Simulation summary

crystal  method  remark  result
cubic PbS(100) with a hexagonal Ru(10-10) overlayer  r2SCAN+rVV10  this method failed a lab check: work of separation  ideal work of separation 2.44 J m⁻²
largely disordered Sc3Cd–a-ZrO2 interface, interfacial oxygen 2 nm⁻²  r2SCAN  a learned potential made the glass; this method failed its lab check  effective workfunction Φ_eff 3.418 eV
a-SiO2/AlGaAs2  r2SCAN with hybrid band edges  a learned potential made the glass; this method failed its lab check  conduction-band offset (insulator minus the semiconductor) 2.857 eV; valence-band offset (semiconductor minus the insulator) 5.237 eV
orthorhombic RuSb2(010) with a rhombohedral GeTe(11-20) overlayer  r2SCAN+rVV10  -  ideal work of separation 1.02 J m⁻²; minimum distance across the interface d_min 2.68 Å; interfacial dipole -0.24 eV
Si(110)/ZrRh3 interface  r2SCAN with HSE06 band edges  this method failed its lab check  n-type SBH 0.58 eV; p-type SBH 0.54 eV
Al0.5Ga0.5As0.875Sb0.125/Sn0.0625Ge0.9375 heterojunction on a (110) Ge substrate  HSE06 with spin–orbit coupling  -  valence-band offset (first layer minus the second layer) -0.822 eV; calculated Eg(first layer) 1.608 eV; calculated Eg(second layer) 0.482 eV
GaN(0001)/Sc5Si3 interface  r2SCAN with HSE06 band edges  this method failed its lab check  n-type SBH 0.35 eV; p-type SBH 2.80 eV
cubic CuI(100)/chalcopyrite CuInTe2(001) interface, lattice match 3  r2SCAN+rVV10  not checked against measurements  valence-band offset (film minus the substrate) 0.18 eV; conduction-band offset (film minus the substrate) 1.43 eV
Pnnm OsP2(010) on F-43m AlP(111)A  r2SCAN+rVV10  -  ideal work of separation 1.73 J m⁻²; minimum distance across the interface d_min 2.25 Å; interfacial dipole -0.35 eV
cubic CeO2(110)/orthorhombic Sb2S3(100) interface  r2SCAN+rVV10 with HSE06 band edges  -  valence-band offset (film minus the substrate) -1.84 eV; conduction-band offset (film minus the substrate) -0.15 eV
cubic LaMg2(111) with a cubic LaRh2(111) overlayer  r2SCAN+rVV10  -  ideal work of separation 2.70 J m⁻²; minimum distance across the interface d_min 2.46 Å; contact potential difference Φ(film) − Φ(substrate) -0.05 eV
Cd0.125Zn0.875Te/Ga0.375Al0.625Sb heterojunction on a (110) InAs substrate  HSE06 with spin–orbit coupling  this method failed a lab check: barrier for electrons  conduction-band offset (second layer minus the first layer) -0.076 eV